Calculated properties

With HSE06 ΔSCF on r²SCAN geometries, we obtain for Rh at an interstitial site in α-Al$_{2}$O$_{3}$ [R-3c, #167] (charge -1, atom: Al with 5 O at 1.77 to 2.13 Å and 1 Rh at 2.20 Å, 2.1 Å from the defect) (remark: such values missed their lab check, which had only other elements) an Al 2p binding energy shift with respect to the pristine bulk of -1.29 eV.
With PBEsol ΔSCF on r²SCAN geometries, we obtain for Os incorporated on the Al sublattice in wurtzite AlN [P6$_{3}$mc, #186] (charge +1, atom: Al with 4 N at 1.88 to 1.99 Å, 4.7 Å from the defect) (remark: such values missed their lab check, which had only other elements) an Al 2p binding energy shift with respect to the pristine bulk of 0.65 eV.
Calculations on an Al atom (bonded to 3 O at 1.75 to 1.83 Å and 1 Al at 2.54 Å; 1.5 Å from the defect's centre; 3.1 Å into the amorphous Al2O3 from the interface at the N face (000-1) of Al0.25Ga0.75N) at an O vacancy (charge 0; 2.9 Å into the amorphous Al2O3 from the interface at the N face (000-1) of Al0.25Ga0.75N) in a stack of Al$_{2}$O$_{3}$/Al$_{0.25}$Ga$_{0.75}$N(0001) with r²SCAN ΔSCF on HSE06 geometries (remark: atoms' shifts narrowly missed their lab check; one small model of the interface; the glass has partly ordered; the frozen core made Al's shifts 12% off in test molecules) yield a change in the same atom's Al 2p binding energy on introducing the defect of -0.81 eV.
Calculations on an Al atom (bonded to 4 O at 1.74 to 1.81 Å; 3.0 Å from the defect's centre; 1.3 Å into the amorphous Al2O3 from the interface) at an O vacancy (charge +2; 2.0 Å into the amorphous Al2O3 from the interface) in a stack of amorphous Al$_{2}$O$_{3}$ film on amorphous InGaZnO$_{4}$ with r²SCAN ΔSCF on HSE06 geometries (remark: atoms' shifts narrowly missed their lab check; one small model of the interface; includes a wider rearrangement of the stack; the frozen core made Al's shifts 12% off in test molecules; not converged with the cell's size) yield a change in the same atom's Al 2p binding energy on introducing the defect of 0.64 eV.
Calculations on an Al atom (bonded to 1 H at 1.69 Å and 4 O at 1.84 to 1.92 Å; bonded to the added H; 3.6 Å into the amorphous Al2O3 from the interface) at interstitial H (charge -1; 2.3 Å into the amorphous Al2O3 from the interface) in a stack of orthorhombic Hf0.5Zr0.5O2(100) on amorphous Al2O3 with HSE06 ΔSCF (remark: atoms' shifts narrowly missed their lab check; one small model of the interface; the alloy is an ordered stand-in; includes a wider rearrangement of the stack; atoms move off their sites; the frozen core made Al's shifts 12% off in test molecules) yield an Al 2p binding energy shift relative to the average inside the defect-free amorphous Al$_{2}$O$_{3}$ of -0.51 eV.
With HSE06 ΔSCF, we obtain for an Al atom (bonded to 3 O at 1.78 to 1.82 Å and 1 Al at 2.58 Å; 1.8 Å from the defect's centre; 1.9 Å into the amorphous Al2O3 from the interface at the Ga face (0001) of GaN) at an O vacancy (charge 0; 2.7 Å into the amorphous Al2O3 from the interface at the Ga face (0001) of GaN) in a stack of Al$_{2}$O$_{3}$/GaN(0001) (remark: atoms' shifts narrowly missed their lab check; one small model of the interface; the glass has partly ordered; the frozen core made Al's shifts 12% off in test molecules) a change in the same atom's Al 2p binding energy on introducing the defect of -1.18 eV.